| Formula | Space group | Case | Functional | Remark | Result | lab value |
|---|---|---|---|---|---|---|
| Cd4SeTe3 | P3m1 | - | HSE06@PBE | - | calculated widest DOS gap near the Fermi level EF 0.951 eV; calculated gap between the highest occupied and lowest unoccupied levels 0.951 eV | - |
| Mg2Zn3CdO6 | Cm | - | SevenNet-0 (machine-learned potential) | - | mean atomic volume 13.1 Å³/atom | - |
| Al2Ga3As5(100) slab | Imm2 | 4.1 Å film | LDA | - | ionization energy 5.50 eV | - |
| GaIn5P2As4 | P1 | Al replacing In (AlIn) (site 1 of 5), 1 in 10 | HSEsol | - | calculated widest DOS gap near the Fermi level EF 0.404 eV; calculated gap between the highest occupied and lowest unoccupied levels 0.404 eV | - |
| GeC3O8 | C2 | N replacing O (NO) (site 4 of 4), 12.5% N | HSE06@PBE | - | calculated widest DOS gap near the Fermi level EF 2.682 eV; calculated gap between the highest occupied and lowest unoccupied levels 2.608 eV; net magnetic moment of the simulation cell (spin only) 1 μ_B; highest spin magnetic moment among all atomic sites 0.304 μ_B | - |
| VMo2WO8 | Cm | - | rVV10 | doubtful: it includes the strain energy of another functional's geometry | ΔEf -2.07 eV/atom | - |
| Bi2Te3 (bismuth telluride) | - | Sb replacing Te (SbTe) (6-fold site) in a sheet, 1 in 21 | GGA-PBE | - | substitution energy 1.35 eV | - |
| AlGaO3 | R3m | sheet, 1 layer | rev-vdW-DF2 | - | average nearest-neighbor distance ⟨dNN⟩ 1.831 Å; height difference Δz between the highest and lowest atoms 4.433 Å; unit-cell edge length a 2.990 Å | - |
| c-boron nitride(110) slab | - | 6.4 Å film | HSE03 | - | ionization energy 7.33 eV | - |
| MoTiN | I-4m2 | - | PET-MAD-S 1.6 (machine-learned potential) | - | bulk modulus K 237 GPa | - |
| Al2Zn(10-10) slab | P-3m1 | 14.5 Å film | PW91 | doubtful: it includes the strain energy of another functional's geometry | E_surf 0.76 J/m2 | - |
| ZnCdNF | P3m1 | - | SevenNet-0 (machine-learned potential) | - | isotropic shear modulus μ (Hill approximation) 14.98 GPa; Young's modulus (Voigt–Reuss–Hill average) 39.27 GPa; C11 107.1 GPa; C12 61.16 GPa; C13 11.56 GPa; C33 26.22 GPa | - |
| Sn2SeTe | C2/m | - | GGA-PBEsol | - | minimum interatomic distance 2.984 Å | - |
| Hf3Zr2N5 | C2/m | neutral N interstitial, 30-atom cell | GGA-PBEsol | - | DOS near EF (about ±0.4 eV) 0.258 states/eV per atom | - |
| Zr3NbC4 | R-3m | - | GGA-PBE | - | mean atomic volume 12.6 Å³/atom | - |
| GeSiO4(010) slab | P21/c | 8.7 Å film | PBE0@PBE | - | calculated band-gap energy 5.55 eV | - |
| CdLi4P2(11-20) slab | R-3m | 4.4 Å film | PBE+D3(BJ) | doubtful: it includes the strain energy of another functional's geometry | E_surf 0.66 J/m2 | - |
| W2MoGeSi5 | Cm | - | MACE-MPA-0 (machine-learned potential) | - | bulk modulus K 268 GPa | - |
| 2H-WTe2 | P63/mmc | sheet, 2 layers | r2SCAN+rVV10 | - | E_vac − E_CBM 3.77 eV | - |
| NbYBe2Si2 | P-3m1 | neutral Y monovacancy (VY), 24-atom cell, from the pure elements | PET-OMat-S (machine-learned potential) | - | formation energy E_f 4.45 eV | - |
| SnSi4C3Ge2 | P3m1 | neutral C monovacancy (VC) (site 2 of 3), 30-atom cell | r²SCAN | - | DOS near EF (about ±0.4 eV) 0.179 states/eV per atom | - |
| BiV6Sb3 | R3m | - | PET-MAD-S 1.6 (machine-learned potential) | - | mean atomic volume 18.0 Å³/atom | - |
| YNbO4 (yttrium niobate) | P2/c | (001) face, 5.3 Å film | HSE06@PBE | - | E_vac − E_CBM 2.40 eV | - |
| AlGa2As3 | Cm | Bi replacing As (BiAs) (next to 1 Al and 3 Ga), under -1% of biaxial strain in the (001) plane, 1 in 15 | AM05 | doubtful: it includes the strain energy of another functional's geometry | substitution energy 1.32 eV | - |
| V2S2SeTe | P3m1 | neutral V vacancy (next to 6 S), 36-atom cell, from the pure elements | SevenNet-l3i5 (machine-learned potential) | doubtful: it includes the strain energy of another functional's geometry | formation energy E_f 4.07 eV | - |
| InLi3 | Fm-3m | - | r²SCAN | - | DOS near EF (about ±0.4 eV) 0.375 states/eV per atom | - |
| Al3MgB8 | Pmmm | - | LDA | - | DOS near EF (about ±0.4 eV) 0.100 states/eV per atom | - |
| SnF2 | P41212 | (001) surface, 8.5 Å film | GGA-PBE | - | ionization energy 5.93 eV | - |
| Sc2GeHfO7(010) slab | Cm | 13.2 Å film | GGA-PBEsol | - | E_vac − E_CBM 2.86 eV | - |
| Tl2ZnCl4 (thallium tetrachlorozincate) | P21 | - | PET-OMAD-S (machine-learned potential) | - | mean atomic volume 28.5 Å³/atom | - |
| Rb2SnF6 (rubidium hexafluorostannate) | P-3m1 | (10-10) face, 21.4 Å film | GGA-PBE | - | E_surf 0.16 J/m2 | - |
| wurtzite MgTe | P63mc | - | HSE06 | - | calculated widest DOS gap near the Fermi level EF 3.183 eV; calculated gap between the highest occupied and lowest unoccupied levels 3.183 eV | band gap 3.49 eV (β, wurtzite, direct) |